Simulation summary

| Compound | Space group | Theory | Result |
|---|---|---|---|
| PtCuGa4 | P4/mmm | r²SCAN | absorptive part of the interband relative permittivity at 3 eV 17; absorptive part of the interband relative permittivity at 5 eV 4.8 |
| trigonal SrYPd2Ga2 | P-3m1 | r²SCAN | C11 119 GPa; C12 76.6 GPa; C13 49.1 GPa; C33 76.7 GPa; C44 22.3 GPa; C14 1.1 GPa |
| rhombohedral NaTl2AsI6 | R3 | r²SCAN+rVV10 | Tl 6s orbital occupancy per atom 2.0; mean energy of the filled thallium 6s states measured from the valence band edge -4.06 eV; Tl 6p orbital occupancy per atom 0.9; As 4s orbital occupancy per atom 2.0; mean energy of the filled arsenic 4s states measured from the valence band edge -10.16 eV; As 4p orbital occupancy per atom 2.7 |
| Am4OBr6 | P63mc | r²SCAN+rVV10 | absolute local spin moment on Am including SOC 5.91 μ_B; total spin magnetization with SOC 27.46 μB per formula unit |
| orthorhombic Mg6Ag5Al | Immm | r²SCAN | heat of formation -0.17 eV per atom |
| YZr5Ru6 | Cmmm | r²SCAN | unscreened plasma frequency 4.71 eV; RMS Fermi velocity 7.75 ×10⁵ m/s; ρ0λ product 17.7 ×10⁻¹⁶ Ω m²; plasma frequency along the direction where it is lowest 4.63 eV; largest principal value of ωp 4.82 eV; resistivity scaling figure of merit ρλ for the best axis 17.1 ×10⁻¹⁶ Ω m² |
| monoclinic C6H4N3NaO3S | P2_1/c | r²SCAN+rVV10 | H 1s orbital occupancy per atom 0.7; mean energy of the filled hydrogen 1s states measured from the valence band edge -5.75 eV; S 3p orbital occupancy per atom 1.3; mean energy of the filled sulfur 3p states measured from the valence band edge -6.56 eV |
| triclinic AcAg(SeO4)2 | P-1 | r²SCAN | dNN(Se–O) 1.64 angstrom; dNN(Ag–O) 2.48 angstrom; dNN(Ac–O) 2.62 angstrom |
| Hf2NiCu3In2 | P3m1 | r²SCAN | Hf 5d orbital occupancy per atom 3.2; band center ε_5d − EF of occupied Hf states -2.44 eV; Ni 3d orbital occupancy per atom 8.8; band center ε_3d − EF of occupied Ni states -2.00 eV; Cu 3d orbital occupancy per atom 9.7; band center ε_3d − EF of occupied Cu states -3.59 eV |
| monoclinic FeAu2InO6 | C2/c | r²SCAN+U | Bader partial charge averaged over Fe sites 1.94 e; Bader partial charge averaged over Au sites 1.21 e; Bader partial charge averaged over In sites 1.98 e; Bader partial charge averaged over O sites -1.06 e |
| cubic Sc12Ni6Te | Im-3 | r²SCAN | absorptive part of the interband relative permittivity at 3 eV 13; absorptive part of the interband relative permittivity at 5 eV 6.7 |
| monoclinic ZnGa6Sn2 | C2/m | r²SCAN | real part of the dielectric function at 633 nm -27; dielectric loss factor ε″ at 633 nm wavelength 28 |
| Sr2MgAg | P4/mmm | r²SCAN | bulk modulus B 25 GPa |
| orthorhombic TaNb12Pd3 | Pmmm | r²SCAN | C_abs/V of a small sphere in water (400–700 nm) 11 μm²/μm³; C_abs/V of a small sphere in water (700–1350 nm) 2.8 μm²/μm³ |
| monoclinic Ag3MnCl7 | Cm | r²SCAN+U+rVV10 | unscreened plasma frequency 0.79 eV; RMS Fermi velocity 1.19 ×10⁵ m/s; ρ0λ product 107 ×10⁻¹⁶ Ω m²; plasma frequency along the direction where it is lowest 0.58 eV; largest principal value of ωp 0.97 eV; resistivity scaling figure of merit ρλ for the best axis 83.0 ×10⁻¹⁶ Ω m² |
| monoclinic NaAgZrTe3 | P2_1/m | r²SCAN+rVV10 | Te 5p orbital occupancy per atom 4.6; mean energy of the filled tellurium 5p states measured from the valence band edge -2.61 eV |
| RbCu2SnCl8 | P-1 | r²SCAN+rVV10 | absolute local spin moment on Cu including SOC 0.34 μ_B |
| cubic Pd7Sn | Fm-3m | r²SCAN | C11 204 GPa; C12 162 GPa; C44 70.7 GPa |
| orthorhombic LiBaGdO3 | Cmcm | r²SCAN | effective mass of electrons 0.61 m₀ |
| cubic Sr2MnFeO6 | Fm-3m | r²SCAN+U | CIE 1976 lightness 50; CIE 1976 a* coordinate -5; colour coordinate b* -11; C*ab 12 |
| orthorhombic Sc3PtN | Pnma | r²SCAN | bulk modulus B 136 GPa |
| orthorhombic ZnNiCoO(PO4)2 | Pnma | r²SCAN+U | electron DOS mass mde 4.6 m₀; CB effective density of states at 300 K 2.5e+20 cm^-3; CB1–CB2 separation within the CBM spin channel 0.00 eV; opposite-spin CB edge relative to the overall CB minimum 0.69 eV; effective hole mass 4.4 m₀; valence-band density-of-states effective mass 3.9 m₀ |
| cubic Eu(BH4)3 | Fm-3c | r²SCAN | H 1s orbital occupancy per atom 0.9; mean energy of the filled hydrogen 1s states measured from the valence band edge -2.58 eV |
| orthorhombic Sc3Ir2Ga9 | Immm | r²SCAN | density of states at the Fermi level with spin-orbit coupling 0.26 per eV per atom |